According to DFT-r2SCAN, a Li-for-Zr substitution in tetragonal ZrO₂ (remark: this charge state isn't settled) has a nearest-neighbour Li–O distance, charge state +3 of 1.87 Å, a Li displacement from the ideal lattice site, charge state +3 of 0.58 Å, a Li displacement from the ideal lattice site, charge state +2 of 0.55 Å, a nearest-neighbour Li–O distance, charge state 0 of 1.90 Å and a Li displacement from the ideal lattice site, charge state 0 of 0.55 Å. According to DFT-HSE06, a Li-for-Hf substitution in HfZrO₄ (P2₁) (ordered alloy) has a nearest-neighbour Li–O distance, charge state +1 of 1.92 Å, a Li displacement from the ideal lattice site, charge state +1 of 0.53 Å, a nearest-neighbour Li–O distance, charge state 0 of 1.86 Å, a Li displacement from the ideal lattice site, charge state 0 of 0.52 Å, a nearest-neighbour Li–O distance, charge state -1 of 1.94 Å and a Li displacement from the ideal lattice site, charge state -1 of 0.33 Å. According to DFT-HSE06, a Li-for-Sr substitution in orthorhombic SrBi₂Ta₂O₉ (Cmc2₁) has a nearest-neighbour Li–O distance, charge state +1 of 2.14 Å, a Li displacement from the ideal lattice site, charge state +1 of 0.45 Å, a nearest-neighbour Li–O distance, charge state -1 of 2.05 Å and a Li displacement from the ideal lattice site, charge state -1 of 0.68 Å.